Crystal	Symmetry	System	Theory	Remark	Result
Nb2IrS6	C2/m	-	vdW-DF	doubtful: it includes the strain energy of another functional's geometry	heat of formation -0.92 eV atom⁻¹
TaW3S5Te3	Pm	-	optB88-vdW	-	average DOS within approximately ±0.4 eV of the Fermi level 0.381 states/eV per atom
molybdenum (Mo)	-	-	r2SCAN meta-GGA	-	average DOS within approximately ±0.4 eV of the Fermi level 0.582 states/eV per atom
Mg2FeO4	Fddd	neutral Fe antisite on the Mg site, 28-atom cell, from the pure elements	DFT (PBEsol)	doubtful: it relaxed to a cell whose proportions differ from the given one's by over 8%	ΔE_f 1.49 eV
Mg8Pt2Bi3	Cmmm	-	HSE06 hybrid DFT	-	average DOS within approximately ±0.4 eV of the Fermi level 0.250 states/eV per atom
IrCoGa2	P4/mmm	(110) slab, 8.3 Å film	DFT (PBEsol)	-	average DOS within approximately ±0.2 eV of the Fermi level 0.613 states/eV per atom; spin polarisation in the vicinity of the Fermi level -4.63 %; maximum local spin moment 0.138 μB
Mn3SnC	Cmcm	-	SevenNet-l3i5 (machine-learned potential)	-	heat of formation -0.03 eV atom⁻¹
Li2TiN2	P-3m1	(11-20) surface, 9.1 Å film	rev-vdW-DF2	doubtful: it includes the strain energy of another functional's geometry	surface energy 1.70 J m-2